Computed values

TM run on Pd2Si (No. 157), W dopant on a Pd site (4-fold site), site fraction 1/18 finished: density of states within about 0.4 eV of the Fermi energy = 0.349 states/eV per atom
HSE06 run on Nb8Na3K3P5O35 (No. 155), Cl dopant on an O site (site 6 of 7), site fraction 1/35 (remark: doubtful: the average over energy may be far from the value at the Fermi level itself, and can even change the other way) finished: density of states within about 0.4 eV of the Fermi energy = 0.117 states/eV per atom
r²SCAN+rVV10 run on Ru3IrO8 (No. 71) finished: density of states within about 0.4 eV of the Fermi energy = 0.475 states/eV per atom, alloy formation enthalpy from the P42/mnm parent compounds RuO2 and IrO2 = -11.38 meV per atom
LDA run on SnSr2Sb2 (No. 127), neutral interstitial H, periodic cell with 30 atoms finished: density of states within about 0.4 eV of the Fermi energy = 0.494 states/eV per atom
SCAN+rVV10 run on Hf2CrN3 (P-3m1), Co substituting for Cr, 1 in 8 finished: density of states within about 0.4 eV of the Fermi energy = 0.236 states/eV per atom, spin polarization near EF = -32.65 %, total magnetization of the cell = 17.2 μ_B, maximum local spin moment = 2.405 μ_B
HSE06 run on WB2 (No. 166), Ti dopant on a W site, doped with 12.5% titanium finished: density of states within about 0.4 eV of the Fermi energy = 0.220 states/eV per atom
LDA run on InSc2Mg (No. 225), neutral antisite Mg on the Sc sublattice, periodic cell with 32 atoms finished: density of states within about 0.4 eV of the Fermi energy = 0.787 states/eV per atom
rev-vdW-DF2 run on NbRhSe2Te2 (No. 6), S dopant on a Se site (next to 2 Nb and 1 Rh), site fraction 1/8 finished: density of states within about 0.4 eV of the Fermi energy = 0.298 states/eV per atom